First-principles data

According to r2SCAN, NbV3O10 (P1) (at 6 GPa) has a cell volume per atom of 11.8 Å^3/atom.

According to PET-OMat-S (machine-learned potential), Ni$_8$Zn intermetallic (I4/mmm) (under uniaxial strain of +1% in the [110] direction) has a cell volume per atom of 11.0 Å^3/atom.

At the PBEsol level, Y$_2$CrMoCSi$_2$ (Cm) shows a cell volume per atom of 16.3 Å^3/atom.

At the AM05 level, Ba3As2Bi (P-62m) shows a cell volume per atom of 38.3 Å^3/atom.

According to MACE-MPA-0 (machine-learned potential), SrCuMn2F8 (Cmmm) has a cell volume per atom of 15.0 Å^3/atom.

According to PBEsol, Ti6RhCu (I4/mmm) has a cell volume per atom of 15.3 Å^3/atom.

At the PBEsol level, Ca$_4$Ga$_6$O$_{12}$S (I$\bar{4}$3m) shows a cell volume per atom of 17.0 Å^3/atom.

At the PET-OMat-S (machine-learned potential) level, ordered Ta$_{0.25}$Nb$_{0.75}$C (P2$_1$/m) (at a pressure of 3 GPa) shows a cell volume per atom of 11.3 Å^3/atom.

According to r2SCAN, Au$_5$Zn$_3$ intermetallic (P4/mmm) has a cell volume per atom of 16.1 Å^3/atom.

According to MACE-MPA-0 (machine-learned potential), ordered In$_{0.625}$Ga$_{0.375}$Bi (C2/m) has a cell volume per atom of 29.5 Å^3/atom.

At the LDA level, PbSn$_2$S$_3$ (lead tin sulfide) (Immm) shows a cell volume per atom of 23.5 Å^3/atom.

According to PBEsol, IrHgS$_4$ (iridium mercury sulfide) (P2/m) has a cell volume per atom of 18.9 Å^3/atom.